With DFT-r2SCAN, we obtain for Co replacing Ta (CoTa) (4-fold site) in Ta$_5$B$_2$P [Fmmm, no. 69] (substitution level 1/20) a N(E) within ~0.4 eV of E$_F$ of 0.271 states/eV per atom, a DOS spin polarization near E$_F$ of -4.67 %, a total spin magnetic moment of the cell of 1.004 μB and a maximum site-projected spin moment of 1.069 μB.
Calculations on As replacing Te (AsTe) (site 4 of 5) in Ge$_6$STe$_5$ [P1, no. 1] (substitution level 1/10) with DFT-r2SCAN yield a lattice parameter a of 4.058 angstrom, a b-axis lattice constant of 7.809 angstrom, a c of 10.75 angstrom, an average bond length at the dopant site (6 nearest neighbors) of 2.913 angstrom and a relative change in mean atomic volume of -2.576 %.
Calculations on the BeZnS$_2$(010) surface [Pmn2$_1$, no. 31] (film thickness 14.5 Å) with DFT-PBEsol yield a CBM depth below vacuum of 3.30 eV.
With rSCAN, we obtain for Sr$_8$Ca$_2$B$_6$PN$_{11}$ [P4mm, no. 99] a N(E) within ~0.4 eV of E$_F$ of 0.283 states/eV per atom.
With DFT (LDA), we obtain for a sheet of ZnSbI [Cmcm] (1 layer) a CBM depth below vacuum of 4.39 eV.
With DFT-r2SCAN, we obtain for Cd$_4$ZnSe$_5$ [R3m, no. 160] a volume of 27.6 Å³ per atom.
With r2SCAN+rVV10, we obtain for a 2D form of AsP$_3$ (remark: doubtful) a CBM depth below vacuum of 3.98 eV.
Calculations on CdHg$_3$S$_3$Se [Amm2, no. 38] with PET-OMat-S+D3(BJ) (machine-learned potential) yield a volume of 26.6 Å³ per atom.
Calculations on O replacing C (OC) in antiperovskite Ti$_3$AlC (substitution level 1/8) with DFT-PBEsol yield a N(E) within ~0.4 eV of E$_F$ of 0.755 states/eV per atom.
Calculations on Fe replacing Hf (FeHf) (13-fold site) in Hf$_3$Te$_2$ [I4/mmm, no. 139] (substitution level 1/15) with rVV10 yield a ΔE$_{sub}$ of 1.53 eV.
Calculations on the (010) surface of CsAsH [C2/m] (5.6 Å film) with DFT-PBEsol yield a calculated energy gap of 0.67 eV.
With GW (G₀W₀@r2SCAN), we obtain for CdCN$_2$ [R$\bar{3}$m, no. 166] a calculated maximum bandgap in the neighbourhood of the Fermi energy of 3.805 eV and a calculated HOMO-LUMO gap of 3.805 eV.
With DFT-HSE06, we obtain for the (10-10) surface of BaRh2Zn [R-3m] (7.7 Å film) an electron work function of 3.25 eV.
Calculations on Cu replacing Al (CuAl) in normal spinel MgAl$_2$O$_4$ (substitution level 1/16) with DFT-r2SCAN yield a lattice parameter a of 8.092 angstrom, an average bond length at the dopant site (6 nearest neighbors) of 1.994 angstrom and a relative change in mean atomic volume of 0.527 %.
With DFT-r2SCAN, we obtain for Bi replacing Au (BiAu) in L12 AuCu$_3$ [Pm$\bar{3}$m, no. 221] (substitution level 1/8) a lattice parameter a of 3.764 angstrom, an average bond length at the dopant site (12 nearest neighbors) of 2.735 angstrom and a relative change in mean atomic volume of 2.520 %.
With DFT-r2SCAN, we obtain for a neutral Al vacancy (10-fold site) in SrPd4Al8 [C2/m] (26-atom cell) a N(E) within ~0.4 eV of E$_F$ of 0.339 states/eV per atom.
Calculations on ZrGe$_2$O$_6$ [P$\bar{3}$1m, no. 162] with DFT-r2SCAN yield an E$_{form}$ of -2.44 eV/atom.
Calculations on the Mg$_2$Zn$_3$S$_4$Se(100) surface [I$\bar{4}$m2, no. 119] (film thickness 7.8 Å) with optPBE-vdW yield an ionization energy of 6.15 eV.
With DFT-PBEsol, we obtain for vanadium replacing Nb (site 2 of 3) in Nb$_5$SnGe$_2$ [Fmmm, no. 69] (substitution level 1/20) a N(E) within ~0.4 eV of E$_F$ of 0.482 states/eV per atom.
With DFT-HSE06, we obtain for the InB$_2$P$_2$As(11$\bar{2}$0) surface [P3m1, no. 156] (film thickness 3.5 Å) a calculated direct band gap of 2.113 eV.
When ZnTe (phase not stated) is measured, the ionisation energy is 5.76 eV (photothreshold). With DFT-HSE06, we obtain for the (100) surface of ZnTe [P42/mnm] (18.5 Å film) an ionization energy of 5.85 eV.
Calculations on neutral Sn on the Te site (SnTe) (site 3 of 3) in Sn$_4$GeTe$_5$ [C2/m, no. 12] (30-site supercell) with DFT-HSE06 yield a calculated maximum bandgap in the neighbourhood of the Fermi energy of 0.296 eV and a calculated HOMO-LUMO gap of 0.000 eV.
Calculations on a neutral Hf vacancy (VHf) (8-fold site) in Hf$_5$Pt$_3$ [P6$_3$/mcm, no. 193] (32-site supercell) with MS-PBEl yield a N(E) within ~0.4 eV of E$_F$ of 0.822 states/eV per atom.
Calculations on Y$_3$Cu$_3$Al$_2$In [Amm2, no. 38] with AM05 (remark: doubtful: it includes the strain energy of another functional's geometry) yield an E$_{mix}$ (ref. YCuIn and YCuAl, both P$\bar{6}$2m) of 1.927 meV atom⁻¹.
Calculations on a neutral Ge vacancy (VGe) (site 3 of 3) in SnGe$_3$Te$_4$ [Pm, no. 6] (32-site supercell) with r2SCAN+rVV10 yield an average outward movement of the atoms coordinating the defect site of 0.009 angstrom and a maximum change in position of a host atom of 0.136 angstrom.
With DFT-PBEsol, we obtain for Ni replacing Ti (NiTi) in Ti$_4$Co$_7$Ge$_6$ [Im$\bar{3}$m, no. 229] (dopant: Ni, 25%) a N(E) within ~0.4 eV of E$_F$ of 0.621 states/eV per atom.
With DFT-HSE06, we obtain for a neutral As vacancy (VAs) (site 4 of 4) in a sheet of GeAs$_2$ (48-site supercell) a calculated maximum bandgap in the neighbourhood of the Fermi energy of 0.812 eV, a calculated HOMO-LUMO gap of 0.812 eV, a total spin magnetic moment of the cell of 1 μB and a maximum site-projected spin moment of 0.226 μB.
With DFT-PBEsol, we obtain for La replacing Sr (LaSr) (7-fold site) in SrCu [Pnma, no. 62] (substitution level 1/16) a ΔE$_{sub}$ of -0.01 eV.
Calculations on a (11$\bar{2}$0) slab of In$_2$CoNiSb$_2$ (~9 Å slab cut parallel to {110} of the cubic parent structure, with Cu occupying the outermost Co sites) with DFT-HSE06 yield a calculated energy gap of 0.00 eV.
With r2SCAN+rVV10, we obtain for Zn replacing Co (ZnCo) in TaCo$_2$Al [Fm$\bar{3}$m, no. 225] (substitution level 1/16) (remark: doubtful: it includes the strain energy of another functional's geometry) a ΔE$_{sub}$ of 1.40 eV.
Calculations on a (001) slab of FeNi$_2$ (roughly 9 Å in thickness, outermost Fe sites occupied by Pt) with DFT-HSE06 yield a calculated energy gap of 0.00 eV.
With PBEsol+DMFT, we obtain for the MgCoAs(010) surface [Pnma, no. 62] (film thickness 9.8 Å) a calculated energy gap of 0.00 eV.